Computed values

When Ta4SiSe8 (F-43m) is calculated with rVV10 (remark: doubtful: it includes the strain energy of another functional's geometry), the E_form is -0.56 eV atom⁻¹.

When neutral Th on the Os site in ThOsSi₃ (I4mm, no. 107) (25-atom supercell) is calculated with DFT (r2SCAN), the N(E) within ~0.4 eV of EF is 0.473 states/eV per atom.

When CoPd₂ (C2/m, no. 12) is calculated with DFT (r2SCAN), the magnetization M is 0.90 μB per atom.

We ran DFT (PBEsol) on the YRhSb (110) surface (F-43m, no. 216) (11.4 Å thick film) and found that its surface energy γ is 1.17 J m⁻².

When an Ag-on-Mg substitution in double perovskite MgLa₂GeO₆ (sublattice concentration 1/4) is calculated with DFT (PBEsol), the ΔE_sub is 7.11 eV.

We ran MACE-MPA-0 (machine-learned potential) on a neutral Mg vacancy in MgAg3Ga3 (R-3) (28-atom cell, from the pure elements) and found that its E_f is 0.72 eV.

We ran r²SCAN+D4 on the (010) surface of ZnInNO (Pmc21) (5.8 Å film) (remark: doubtful: the cells may differ in a second way, such as a distortion that only some of them made, so their differences needn't come from the stated change) and found that its ionization potential (IP) is 5.42 eV.

When ordered ZnS₀.₅Se₀.₅ (Pmn2₁, no. 31) is calculated with evGW@r²SCAN, the calculated bandgap is 3.35 eV.

We ran PBEsol+DMFT on a Mo-on-Pt substitution in fct CoPt (sublattice concentration 1/16) and found that its maximum dynamically screened moment of a d shell in the paramagnetic state is 1.321 μB and its maximum instantaneous local moment of a d shell is 1.818 μB.

When a neutral Ti vacancy (site 4 of 4) in Ti4TaRu3Al2 (P4mm) (40-atom cell, from the pure elements) is calculated with DFT (PBEsol), the E_f is 1.61 eV.

We ran hybrid DFT (HSE06) on ScRh₄Ga₃ (R-3m, no. 166) and found that its N(E) within ~0.2 eV of EF is 0.203 states/eV per atom.

When Na substituting for Mg in Mg2Cd3Se2Te3 (I-4m2) (1 in 6) is calculated with DD-PBE0 (remark: doubtful), the total magnetization of the cell is 0.250 μB and the maximum atom-resolved spin moment is 0.085 μB.

When a Cl-on-O substitution in LaLuCu₂O₂Se₂ (P4mm, no. 99) (sublattice concentration 1/8) is calculated with r²SCAN+D3(BJ)-ATM, the calculated largest energy gap near the Fermi level is 1.311 eV and the calculated E_LUMO − E_HOMO is 0.000 eV.

When Ta₂Ru₅Co (P4/mmm, no. 123) is calculated with DFT (r2SCAN), the N(E) within ~0.4 eV of EF is 1.066 states/eV per atom.

We ran DFT (PBEsol) on the (110) surface of Ti3Fe4Ga (P4/mmm) (10.3 Å film) and found that its average nearest-neighbor distance is 2.446 Å, its slab thickness between the outermost nuclei is 8.870 Å and its shortest interatomic distance is 2.401 Å.

We ran hybrid DFT (HSE06) on VW4Ge2Si8 (Fmm2) and found that its N(E) within ~0.4 eV of EF is 0.205 states/eV per atom.